Simulation summary

Within DD-r2SCANH, Rb2TiBr6 (Fm-3m) is found to have a calculated band gap of 3.78 eV.
CoGaY (P-62m, hexagonal) was studied in r²SCAN, where its calculated band gap equals 0.00 eV.